Calculated properties

vdW-DF-cx run on O3 Pt1 Zn1 (space group #161) finished: net magnetic moment μ = 0.0 μB/atom
r2SCAN run on B2 Hf1 O6 Sr1 (space group #148) finished: net magnetic moment μ = 0.0 μB/atom
r2SCAN run on Ba5Ta4O15 (space group P-3m1) finished: net magnetic moment μ = 0.0 μB/atom
PBE run on Y3SbO4 (space group P4/mmm) finished: net magnetic moment μ = 0.0 μB/atom
HSEsol run on SrCu2ThTe4 (space group P-3m1) finished: net magnetic moment μ = 0.0 μB/atom
PBE run on K3VS4 (space group Cmc21) finished: net magnetic moment μ = 0.0 μB/atom
r2SCAN run on As1 Ti1 Zr1 (space group #139) finished: net magnetic moment μ = 0.0 μB/atom
PBEsol run on Mg1 Te2 Ti1 (space group #164) finished: net magnetic moment μ = 0.0 μB/atom
r2SCAN run on B2 S1 Se1 (space group #166) finished: net magnetic moment μ = 0.0 μB/atom
r²SCAN+U run on Mg3 Mn1 O4 (space group #221) finished: net magnetic moment μ = 0.0 μB/atom
r2SCAN run on F6 K2 Mn1 V1 (space group #225) finished: net magnetic moment μ = 0.2 μB/atom
r2SCAN run on Ba1 C1 Cd1 F2 O3 (space group #176) finished: net magnetic moment μ = 0.0 μB/atom